Simulation summary

1. vacant Al site close to the coherent, pseudomorphic Al0.5Ga0.5N/GaN(0001) interface, 3.5 Å into the Al0.5Ga0.5N from interface 2, the N face, (000-1), of GaN against Al0.5Ga0.5N, at a site bonded to 4 N, Fermi level at the VBM of GaN, against fcc Al: HSE06 hybrid DFT (remark: one site in one model; a hybrid's energy for a metal is a doubtful reference; not checked against measurements) E^f (q = 0) 9.69 eV, E^f (q = -1) 10.94 eV, E^f (q = -2) 12.63 eV, E^f (q = -3) 14.70 eV
2. oxygen interstitial (O_i) in amorphous In-Ga oxide with In:Ga = 1:1, site hosting a peroxo group at defect charge 0, one O neighboring Ga at 1.90 Å and In at 2.18 and 2.53 Å, its partner In at 2.13 and 2.43 Å, Fermi level at the bottom of the conduction band, with respect to 1/2 O2: HISS (remark: a learned potential made the glass; not checked against measurements, and a related check on crystals missed; one site in one model) defect formation energy E^f[X^q] for q = -2 -1.96 eV
3. O vacancy near the interface of amorphous Al2O3 on bixbyite In2O3(001), 4.8 Å into the bixbyite In2O3 from interface 2, at a site bonded to 4 In, Fermi level at the VBM of bixbyite In2O3, against O2 molecules: HISS (remark: one site in one model; not checked against measurements) E^f (q = 0) 4.37 eV
4. interstitially incorporated H close to where the SiO2 film meets the 4H-SiC(1-100) substrate, 1.8 Å into the 4H-SiC from interface 2, bonded to 1 Si at charge +1, bonded to 1 Si at charge -1, Fermi level at the VBM of 4H-SiC, against H2 molecules: HSE06 hybrid DFT (remark: one site in one model; the defect moves or rebonds away from this site; not checked against measurements) E^f (q = +1) 0.36 eV
5. oxygen at an interstitial site near the junction of monoclinic-phase HfO2(001) and amorphous SiO2, 5.2 Å into the amorphous SiO2 from interface 2, bonded to 1 O + 2 Si at charge +1, bonded to 2 Si at charge -2, Fermi level at the VBM of monoclinic HfO2, against O2 molecules: r2SCAN meta-GGA (remark: one site in one model; not checked against measurements) E^f (q = +1) 2.27 eV, E^f (q = 0) 1.32 eV, E^f (q = -1) 3.36 eV
6. As on Ga's site near the interface of pseudomorphic In0.5Ga0.5As on InP(001), 5.2 Å into the In0.5Ga0.5As from interface 1, at a site bonded to 4 As, Fermi level at the VBM of In0.5Ga0.5As, against grey As and α-Ga: HISS (remark: one site in one model; a hybrid's energy for a metal is a doubtful reference; not checked against measurements) E^f (q = +2) 1.50 eV, E^f (q = +1) 1.84 eV, E^f (q = 0) 2.49 eV
7. CH2CH2I adsorbed on Rh(111) precovered with 5.0 I per nm², 1.01 nm² cell: RPBE//rev-vdW-DF2 (remark: the same calculation in rev-vdW-DF2 missed its lab check on clean surfaces; an adsorbed state may be short-lived) reaction energy to form it from the gases CH4, HI and H2 3.43 eV
8. TiCpCl adsorbed on Si/Ti-terminated C54-TiSi2(131) (axes a < b < c): optB88-vdW//rev-vdW-DF2 (remark: the same calculation in rev-vdW-DF2 missed its lab check) E_form using solid Ti and CH4, HCl and H2 gases as references 0.51 eV
9. HCOO* on CO-precovered Ru(10-15), 8.9 CO nm⁻², 1.35 nm² surface supercell: r²SCAN+rVV10//rev-vdW-DF2 (remark: the same calculation in rev-vdW-DF2 missed its lab check on clean surfaces; the search may have missed a lower arrangement of the layer) reaction energy to form it from the gases H2O, CH4 and H2 0.96 eV, shift in adsorption energy vs. the clean surface (positive if weaker) 0.87 eV
10. interstitial O near the interface of Al2O3 on GaN(0001), 2.2 Å into the GaN from interface 1, the Ga face, (0001), of GaN against Al2O3, bonded to 4 Ga at charge +2, bonded to 3 Ga at charge -2, Fermi level at the VBM of GaN, against O2 molecules: HISS (remark: one site in one model; includes a wider rearrangement of the stack; the defect moves or rebonds away from this site; not checked against measurements) E^f (q = +2) -2.52 eV
11. a Si vacancy near the interface of nitrided SiO2 on Si0.75Ge0.25(110) strained to Si, 2.7 Å into the Si0.75Ge0.25 from interface 1, at a site bonded to 2 Ge + 2 Si, Fermi level at the VBM of Si0.75Ge0.25, against Si: r2SCAN meta-GGA (remark: one site in one model; a nearby site is lower; a lower state of another sort isn't counted; the defect moves or rebonds away from this site; includes a wider rearrangement of the stack; its rebonding leaves an atom further out short of a bond; not checked against measurements) E^f (q = 0) 2.96 eV
12. cyclo-CCCHCH(O)CH adsorbed on Ir(100): rev-vdW-DF2 (remark: this method missed its lab check) reaction energy to form it from the gases H2O, CH4 and H2 5.45 eV
13. Hf(MeCp)2 adsorbed on Hf/N-terminated HfN(100): r²SCAN+rVV10//rev-vdW-DF2 (remark: the same calculation in rev-vdW-DF2 missed its lab check) formation energy w.r.t. Hf(s) + CH4(g) + H2(g) 11.07 eV
14. CH2 adsorbed on Si-terminated tetragonal MoSi2(112) precovered with 6.5 CH3 per nm², 1.24 nm² surface supercell: RPBE//rev-vdW-DF2 (remark: the same calculation in rev-vdW-DF2 missed its lab check on clean surfaces; the surface itself rearranges; the layer has a lower arrangement that the search missed; may include a further rebuilding of the surface) formation energy w.r.t. CH4(g) + H2(g) 1.56 eV, shift in adsorption energy vs. the clean surface (positive if weaker) 0.59 eV
15. O vacancy near the interface of amorphous Al2O3 on monolayer MoS2, 3-coordinate site (bonded to Al) in a-Al2O3, 3.8 Å away from interface 2, electron chemical potential at the single-layer MoS2 VBM, O2 molecules as reservoir: r²SCAN+rVV10 (remark: one site in one model; a nearby site is lower; a lower state of another sort isn't counted; not converged with the cell's size; a lower structure may be missing; not checked against measurements) E^f (q = +2) 2.97 eV
16. CH3N(CH3)CH2CH2N(CH2)CH2 on Co/Si-terminated CoSi2(110): r²SCAN+rVV10//rev-vdW-DF2 (remark: the same calculation in rev-vdW-DF2 missed its lab check) reaction energy to form it from the gases CH4, NH3 and H2 5.41 eV
17. O vacancy near the interface of Hf0.5Zr0.5O2 on SiO2 on Si(001), 1.3 Å into the amorphous SiO2 from interface 4, the lower (001) face of Si against SiO2, at a site bonded to 2 Si, Fermi level at the VBM of Si, against O2 molecules: r2SCAN meta-GGA (remark: one site in one model; not checked against measurements) E^f (q = +2) 7.04 eV, E^f (q = +1) 6.98 eV, E^f (q = 0) 5.72 eV
18. Al(C2H5)Cl adsorbed on Al/Cu-terminated θ-CuAl2 (101) slab: optB88-vdW//rev-vdW-DF2 (remark: the same calculation in rev-vdW-DF2 missed its lab check) E_form using solid Al and CH4, HCl and H2 gases as references -0.85 eV
19. substitutional hydrogen on an oxygen site (H_O) in amorphous SnO2, mean over 3 sites with 2 Sn around the site, Fermi level at the conduction band minimum, against ½O2 and ½H2: HSE06 hybrid DFT (remark: a learned potential made the glass; not checked against measurements; some of its traps are shallow in r2SCAN, and may ionise in a larger cell; at some sites another trap is over 1 eV lower) defect formation energy E^f[X^q] for q = -1 3.51 eV
20. O_i near the a-HfO2/1L-WSe2 interface, 0.2 Å into the monolayer WSe2 from interface 1, bonded to 1 Hf + 1 Se at charge 0, bonded to 3 Hf at charge -2, Fermi level at the VBM of monolayer WSe2, against O2 molecules: HISS (remark: one site in one model; not checked against measurements) E^f (q = 0) -0.74 eV, E^f (q = -1) 0.53 eV
21. W_Hf substitutional defect near the interface of amorphous HfO2 on 1L WS2, 2.2 Å into the amorphous HfO2 from interface 1, at a site bonded to 7 O, Fermi level at the VBM of monolayer WS2, against bcc W and hcp Hf: HISS (remark: one site in one model; not converged with the cell's size; its depth differs with its charge; a hybrid's energy for a metal is a doubtful reference; not checked against measurements) E^f (q = +2) 2.06 eV, E^f (q = +1) 3.73 eV
22. interstitial hydrogen in amorphous indium hafnium zinc oxide (In:Hf:Zn = 3:1:2), O of the OH group coordinated to 1 In + 2 Zn, avg. of 3 sites, ε_F at CBM, vs. 1/2 H2: HSE06 hybrid DFT (remark: a learned potential made the glass; not checked against measurements) defect formation energy E^f[X^q] for q = +1 -0.45 eV
23. CHCHCHCHC bound to the Si-terminated (210) face of HfSi (unit cell with b < c < a): r²SCAN+rVV10//rev-vdW-DF2 (remark: the same calculation in rev-vdW-DF2 missed its lab check) formation energy w.r.t. CH4(g) + H2(g) 5.68 eV
24. Ni(dmap) adsorbed on Ni/Si-terminated NiSi(111) precovered with 13.0 Si per nm², 1.54 nm² cell, dmap: 1-dimethylamino-2-propoxide: r²SCAN+rVV10//rev-vdW-DF2 (remark: the same calculation in rev-vdW-DF2 missed its lab check on clean surfaces; the surface itself rearranges; the search may have missed a lower arrangement of the layer) formation energy relative to Ni(s), CH4(g), H2O(g), NH3(g) and H2(g) 1.99 eV